DFT results

With r²SCAN+rVV10, we obtain for C14H12Co3N2O12 [P-1, no. 2] a me* (DOS) of 3.1 m_e, a CB effective density of states at 300 K of 1.3e+20 cm⁻³, an energy of the next same-spin conduction band above the lowest conduction band of 0.11 eV, a separation between Ec↑ and Ec↓ of 0.32 eV, a mdh* of 12 m_e and an effective density of states for holes at T = 300 K of 9.8e+20 cm⁻³.

With r2SCAN meta-GGA, we obtain for Rh3Ga [Pmmn] a bulk resistivity times mean free path along the axis where the product is largest of 21.8 ×10⁻¹⁶ Ω m².